First-principles data

1. amorphous Ga-Zn mixed oxide with a molar Ga-to-Zn ratio of 1:5, Zn atom (bonded to 4 O at 1.87 to 2.13 Å), defect-free quenched configuration #7: LAK on r2SCAN geometries (remark: such values missed their lab check; a learned potential made the glass) ⁶⁷Zn quadrupole coupling C_Q (eQV_zz/h) 25.6 MHz